DFT results

Pb2NbO2(SeO3)2Cl (P21, No. 4), (001) surface, terminated by Cl over Pb and O, from the bulk band edges
functional: r2SCAN meta-GGA
electron affinity χ: 4.4 eV

Sr1.9Ba1.1V2O8 (R-3m, No. 166), randomly substituted solid solution
functional: HSE06 hybrid DFT
remark: The cell didn't keep the structure that is given, since the atoms of one kind of site moved 0.17 Å together, so its values are those of a distorted form
energy of the lowest conduction band near the k-point (0.38, 0, 1.13) above the valence-band top: 5.42 eV
E_g to the CB edge at Γ: 5.62 eV

HgBeTe2 (I-42d, No. 122), La_Hg, at the chemical potential limit most favorable to the defect
functional: r2SCAN+rVV10 with HSE06 band edges
remark: further charges may be stable
defect formation energy at mid-gap: 2.23 eV

Mg2PN3 (Cmc21, No. 36), C_N, crystallographic site 4a located at 0, 0.39, 0.12
functional: r2SCAN with HSE06 band edges
ZPL of the conduction-band-to-defect transition (initial charge state 0): 3.36 eV
d_FC (electron capture, initial charge state 0): 0.67 eV
average phonon energy for electron capture in charge state 0: 92 meV
lower limit of the Huang-Rhys parameter for electron capture at q = 0: 7.2
classical barrier for nonradiative electron capture in the 0 charge state: 2.72 eV
free-to-bound emission peak (radiative electron capture, initial q = 0): 2.69 eV

tetradymite-type Hf2PTe2
functional: r2SCAN+rVV10
volume: 25 Å3/atom

La2Zr2O7 (Fd-3m), interstitial O, in the growth that favours it most
functional: r2SCAN with HSE06 band edges
formation energy at the VBM for charge state +2: 2.68 eV
formation energy at the VBM for charge state +1: 2.46 eV
formation energy at the VBM for charge state 0: 2.41 eV
formation energy at the VBM for charge state -2: 4.89 eV

BiSnSbO6 (P312), Bi vacancy
functional: r2SCAN with HSE06 band edges
ZPL of the conduction-band-to-defect transition (initial charge state -2): 2.69 eV
d_FC (electron capture, initial charge state -2): 1.16 eV
average phonon energy for electron capture in charge state -2: 59 meV
lower limit of the Huang-Rhys parameter for electron capture at q = -2: 19.8
classical barrier for nonradiative electron capture in the -2 charge state: 0.51 eV
free-to-bound emission peak (radiative electron capture, initial q = -2): 1.53 eV

wurtzite aluminum nitride, N_i–N_i
functional: HSE06 hybrid DFT
(+2/+1) level relative to the valence band maximum: 2.07 eV
(+2/+1) level's depth below the conduction band minimum: 3.53 eV
(+1/0) level relative to the valence band maximum: 2.68 eV
(+1/0) level's depth below the conduction band minimum: 2.92 eV
(0/−1) level relative to the valence band maximum: 3.42 eV
(0/−1) level's depth below the conduction band minimum: 2.18 eV

zinc-blende boron arsenide (F-43m, No. 216), migration of the P_As–V_As pair, 1- charge state, unpaired electrons: 2
functional: r2SCAN meta-GGA
remark: In r2SCAN the search met a form with two or more host atoms on other elements' sites, 4.1 eV under the path's top
migration barrier in all three dimensions: 6.34 eV
maximum saddle-point energy of jumps in which the solute moves: 6.34 eV

β-gallium(III) oxide (C2/m, No. 12), Mo_i migration, 2+ charge state, unpaired electrons: 2
functional: HSE06 hybrid DFT
remark: In r2SCAN a form with the displaced host atom further from the guest, or the host further rearranged, lies up to 0.3 eV below the lowest compact form
ΔE_m ([0 1 0] direction): 1.34 eV

tetragonal Fe3B (I-4), (101) surface, ending in half a plane of Fe over FeB
functional: r2SCAN meta-GGA
work function: 4.4 eV

MgGeN2 (I-42d), Ni on Mg's site
functional: r2SCAN with HSE06 band edges
(+2/+1) level relative to the valence band maximum: 0.04 eV
(+2/+1) level's depth below the conduction band minimum: 3.92 eV
(+1/0) level relative to the valence band maximum: 1.29 eV
(+1/0) level's depth below the conduction band minimum: 2.67 eV
(0/−1) level relative to the valence band maximum: 3.38 eV
(0/−1) level's depth below the conduction band minimum: 0.58 eV

In (I4/mmm), neutral In vacancy, In-rich
functional: r2SCAN meta-GGA
unrelaxed formation energy E_f: 0.27 eV

gallium iodate (Ga(IO3)3) (P63, No. 173), Cl_O, 6c lattice site at (0.05, 0.22, 0.89) in reduced coordinates
functional: HSE06 hybrid DFT
(+1/0) level relative to the valence band maximum: 2.89 eV
(+1/0) level's depth below the conduction band minimum: 2.02 eV
(0/−1) level relative to the valence band maximum: 2.93 eV
(0/−1) level's depth below the conduction band minimum: 1.97 eV

niobium disulfide (NbS2) (P63mc, No. 186)
functional: r2SCAN+rVV10
energy cost of exfoliation per unit area (ΔE_exf): 22.9 meV/Å²
energy cost per atom of exfoliating a layer: 74 meV per atom
N(E_F) of the monolayer: 0.51 per eV per atom
monolayer work function: 6.02 eV
net moment μ_net of the free-standing layer: 0.87 μB per formula unit

CuIn2AsTe2 (I-4m2), (116) surface, ending in Te over CuIn2As, from the bulk band edges
functional: r2SCAN+rVV10
VBM depth below vacuum: 4.8 eV

LaSbO4 (P21/c), O vacancy, site 4e at 0.09 0.12 0.33
functional: HSE06 hybrid DFT
remark: further charges may be stable
(+2/0) level relative to the valence band maximum: 2.55 eV
(+2/0) level's depth below the conduction band minimum: 2.41 eV

monoclinic HfO2 (P21/c), Al on Hf's site next to Mg on Hf's site
functional: PBE0
remark: the host may rearrange around Al_Hf–Mg_Hf(-1)
(−1/−3) level relative to the valence band maximum: 2.35 eV

Hf2Ga3 (Fdd2, No. 43), dilute Al impurity
functional: r2SCAN meta-GGA
remark: it replaces Ga
solution energy E_sol at solute saturation: 0.01 eV
volume change: 0.4 Å³ per solute atom

TlBe2(BO3)F2 (R32), (10-14) surface, ending in O over Be, from the bulk band edges
functional: r2SCAN meta-GGA
electron affinity χ: 2.8 eV

wurtzite zinc oxide, Fe_i migration, 3+ charge state, unpaired electrons: 5
functional: HSE06 hybrid DFT
remark: In r2SCAN a form with the displaced host atom further from the guest, or the host further rearranged, lies up to 0.3 eV below the lowest compact form; this method missed its lab check
ΔE_m for migration in the (0 0 1) plane: 1.21 eV

Hf2N2S (P-3m1, No. 164), (10-10) surface, terminated by a half-occupied layer of S over HfN, from the bulk band edges
functional: r2SCAN meta-GGA
electron affinity χ: 4.6 eV

bismuth orthoborate (BiBO3) (P21/c, No. 14), V_O, crystallographic site 4e at (0.26, 0.02, 0.36), synthesis conditions most favoring the defect
functional: r2SCAN with HSE06 band edges
remark: further charges may be stable
formation energy at the VBM for charge state +2: -2.73 eV
formation energy at the VBM for charge state +1: 0.09 eV
formation energy at the VBM for charge state 0: 2.73 eV
formation energy at the VBM for charge state -1: 6.19 eV
formation energy at the VBM for charge state -2: 9.21 eV

LaNiBi (F-43m, No. 216), (100) surface, terminated by Ni over LaBi, from the bulk band edges
functional: HSE06 hybrid DFT
VBM depth below vacuum: 3.9 eV

orthorhombic calcium zirconate (Pnma, No. 62), Ca_Zr
functional: r2SCAN with HSE06 band edges
remark: further charges may be stable
(+2/−1) level relative to the valence band maximum: 0.90 eV
(+2/−1) level's depth below the conduction band minimum: 4.75 eV
(−1/−2) level relative to the valence band maximum: 1.31 eV
(−1/−2) level's depth below the conduction band minimum: 4.33 eV

IGZO (InGaZnO4) (P2/m, No. 10), Zn_Ga–V_Ga, ordered alloy structure
functional: HSE06 hybrid DFT
total magnetization for charge state q = -3: 1 Bohr magnetons

ScAl3N4 (Cm)
functional: r2SCAN meta-GGA
E above hull: 157 meV per atom
cohesive energy (E_coh): 5.86 eV/atom
crystal density: 3.33 g/cm^3

Zr3Pd2PtIn3 (P-62m, No. 189), (10-10) surface, terminated by a half-occupied layer of ZrPtIn over In
functional: r2SCAN meta-GGA
tensile surface stress τ averaged over in-plane directions: 1.6 N/m

Ho6Ni2Sn (Immm), (011) surface, ending in half a plane of Sn over Ho
functional: r2SCAN meta-GGA
surface energy σ: 1.2 J m⁻²

Cu2TeS3 (Cc, No. 9), (110) surface, terminated by Te over S and Cu, from the bulk band edges
functional: r2SCAN meta-GGA
VBM depth below vacuum: 5.2 eV

AgSiTeO6 (C2/c, No. 15), (010) surface, terminated by Si over 2 O and 2 O, from the bulk band edges
functional: r2SCAN meta-GGA
VBM depth below vacuum: 6.3 eV

Nb9MoO25 (C2, No. 5), (10-1) surface, terminated by O over Nb, O (out of NbO), a half-occupied layer of O, Nb (out of NbO), O, O and O
functional: r2SCAN+U
tensile surface stress τ averaged over in-plane directions: 2.1 N/m